DFT results

second reaction intermediate of Sc-O bond breaking in the wet etching of Sc<sub>2</sub>O<sub>3</sub> by aqueous HF<sub>2</sub>⁻ (cluster model ScF<sub>2</sub>(H<sub>2</sub>O)-OSc(OH)<sub>2</sub>(H<sub>2</sub>O)), 3 further explicit waters, etchant at 1 mol/L, a path on which the metal first binds the new group; at this point: with the bond whole and a new group other than water on the metal; ωB97M-V/SMD//B3LYP-D4; Sc–O(leaving group) Wiberg bond index 0.38; IAO charge on the central Sc atom 1.40 e; IAO charge q(O) of the leaving atom -0.87 e
Cr at the coincidence interface of Ru(0001) with Ti-terminated TiN(111), one solute atom per 1.01 nm², matched at 16:13 surface cells, rotated by 13.9°, TiN strained by 0.3% and 0.3%; RPBE (remark: the same calculation in r2SCAN missed its lab check; an idealized interface, with no sites tried inside the TiN; the conductor would break within itself first); Rice-Wang embrittlement energy per solute atom, signed negative for embrittlers and positive for cohesion enhancers, solute ending up on the Ru fracture surface -0.37 eV
monolayer PtS2 on a polar monolayer of α-In2Se3-type Al2Te3, 2×2 on √3×√3 cells, rotated by 30°, the polar layer strained to fit, the polar layer's dipole towards PtS2, which lies on its fourfold side; optB86b-vdW (remark: not checked against measurements; rough, as the gap is nearly or fully closed; sensitive to the choice of valence shells); layer-layer binding energy 17.15 meV/Å^2; d<sub>int</sub> (distance between the layers' facing atomic planes) 3.470 Å
alpha-cristobalite SiO<sub>2</sub> (101) surface carrying 4.9 × 10¹⁴ single silanols/cm², band of the Si-O stretch of O bonded to La and Si (the lower in wavenumber of 2 such; one mode per cell) at the reacting site after the step La-O-H* + Hf(NMe2)4 → La-O-Hf(NMe2)3* + HNMe2 (earlier: LaCp3 binds at O-H and loses Cp as CpH, then H2O replaces the grafted group's Cp with OH, releasing CpH (twice)), cell area 1.6 nm²; rev-vdW-DF2 (remark: other bonds also changed, which the equation doesn't show; the product may have lower forms); d<sub>avg</sub> of the bonds involved in the stretching mode 1.603 Å